Within DFT (r2SCAN), Hg<sub>2</sub>Rb in Imma is found to have an enthalpy of formation of -0.3 eV atom⁻¹. Within DFT (r2SCAN), Ga<sub>2</sub>AuCu in Imm2 is found to have an enthalpy of formation of -0.1 eV atom⁻¹. Within DFT (r2SCAN), W<sub>4</sub>V<sub>5</sub>Ti in P4/mmm is found to have an enthalpy of formation of 0.0 eV atom⁻¹. Ga<sub>2</sub>Au<sub>2</sub>La in P4/nmm was studied in DFT (r2SCAN), where its enthalpy of formation equals -0.8 eV atom⁻¹.